Simulation summary

Task: estimate the r2SCAN result for hydrogen interstitial near the interface between orthorhombic Hf₀.₅Zr₀.₅O₂(100) and amorphous SiO₂ (on the a-SiO₂ side, 2.8 Å from interface 2, bonds: 1 O at charge +1, 1 Si and 1 Zr at charge -1) (remark: one site in one model; a metastable level in HSE06; its depth differs with its charge; the same calculation in HSE06 missed its lab check).
Answer: trap energy above the o-Hf₀.₅Zr₀.₅O₂ valence band maximum, +1/0 transition 4.22 eV and trap energy above the o-Hf₀.₅Zr₀.₅O₂ valence band maximum, 0/-1 transition 1.55 eV